indium monoarsenide (F4̄3m), (110)[11̄0] shear loading, all other σij = 0; DFT (r2SCAN); d_min(In–As) at peak stress (neighbor pairs of the unstrained lattice): 2.68 Å; max. In-As interatomic distance at max. stress (zero-strain neighbor list): 2.69 Å